DFT results

At the LAK on r2SCAN geometries level, an O atom (bonded to 2 Ga and 1 Zn; 3.78 Å from the defect) at an O vacancy (charge 0; the missing O was bonded to 1 In, 1 Ga and 1 Zn; nearest metals Ga at 1.5 Å, In at 1.9 Å, Zn at 2.2 Å, Ga at 3.3 Å and Ga at 3.4 Å) in amorphous InGaZnO4 of low density (4.75 g/cm³) (remark: such values missed their lab check; a learned potential made the glass) shows a quadrupole coupling C_Q of ¹⁷O of 3.92 MHz.